Computed values

| Crystal | Space group | System | Theory | Remark | Isotropic hyperfine interaction with the ²⁹Si nucleus [MHz] | ²⁹Si anisotropic hyperfine parameter b (with A∥ = a + 2b) [MHz] |
|---|---|---|---|---|---|---|
| c-Si | - | Mn_Si defect, charge -1, spin 2, about Cs symmetry, nucleus: Si with 3 Si at 2.33 Å and 1 Mn at 2.43 Å, 2.43 Å from the atom with the most spin | HSE06 | may be spin-contaminated; the isotropic part lacks core polarization | 17.3 | -0.34 |
| 4H-SiC | P6₃mc | Nᵢ–Nᵢ pair, 4H polytype, charge +1, spin 1/2, about C1 symmetry, nucleus: Si with 4 C at 1.85 to 1.90 Å, 2.78 Å from the atom with the most spin | r2SCAN on HSE06 geometries | this charge is never the stable one; the isotropic part lacks core polarization | -115 | -14.0 |